crystal & system & method & remark & E_B(O 1s) (adsorbate-free surface E_vac = 0, calibrated to one experimental line) [eV] & O 1s binding energy shift relative to the substrate peak [eV] \\
\hline
alpha-quartz SiO2(0001) bearing 9.7 geminal silanol groups per square nanometer & surface O atom (bonded to Si; accepting an H bond from N, accepting an H bond from O; level with the adsorbate-free surface's top heavy atom) beside reacted HNEt2 (turned into C4H12N (with H from the slab, with no bond to the surface)), adsorption density 0.70 nm⁻² & HSE06 ΔSCF on r2SCAN+rVV10 geometries & its lab check passed, but had no case like this; other products may be lower & 536.03 & -1.95 \\
hydroxylated monoclinic HfO2(-111), with 2.3 terminal OH and 2.3 bridging OH per nm² & surface O atom (bonded to H and 2 Hf, and to W of the adsorbate; donating an H bond to O; 0.5 Å below the adsorbate-free surface's top heavy atom) beside the adsorbed product of the step W(CO)6 → W(CO)5* + CO, coverage 0.76 per nm² & PBEsol ΔSCF on r2SCAN+rVV10 geometries & its lab check passed, but had no case like this; the product may have lower forms & 536.65 & 1.31 \\